Calculated properties

added Mo atom in a-Na2Si2O5, charge +2, mean over cells' lowest sites; DFT-r2SCAN (remark: this method missed its lab check; a learned potential made the glass); shortest Mo–X distance (X = any atom): 2.09 Å
amorphous phase of In-Ga-Zn-O with 1:1:2 cation stoichiometry, O atom (bonded to 2 Ga and 1 Zn; 2.74 Å from the defect) at interstitial H (charge +1; as a hydroxyl; nearest metals Zn at 2.4 Å, Zn at 2.6 Å, Ga at 2.6 Å, In at 2.8 Å and Ga at 2.8 Å); HSE06 on r2SCAN geometries (remark: such values missed their lab check; a learned potential made the glass); electric quadrupole coupling constant C_Q of the O-17 nucleus: 5.73 MHz
Pt substituted at the Ru position in non-crystalline Ru50Ti50, mean over sites; RPBE on r2SCAN geometries (remark: not checked against measurements; a learned potential made the glass; sites were chosen for an easy hop of the host's atom); Eb(solute–V_Ru), neighbouring pair, positive for attraction: 0.16 eV; energy barrier for hopping into an adjacent Ru vacancy: 0.55 eV
substitutional Ta on the Sc sublattice at the Σ3 (112)[1-10] symmetric tilt boundary in L12 Al3Sc, 1.22 solute atoms per nm²; LAK + Landauer transport (remark: the same calculation in r2SCAN missed its lab check on pure metals' clean boundaries; may not be converged); segregation-induced change in GB specific resistance: 0.080 fΩ m²; area-specific resistance: 1.85 fΩ m²; average electron reflection coefficient: 50.9 %; area-normalised Landauer conductance, G/A: 0.2754 ×10¹⁵ S/m²